compound & space group & system & theory & minimum Rh–S interatomic distance in charge state -2 [Å] & Rh displacement from the ideal lattice site, charge state -2 [Å] \\
\hline
3R-MoS2 & R3m & point defect Rh(Mo) & DD-RSH-CAM & 2.28 & 0.65 \\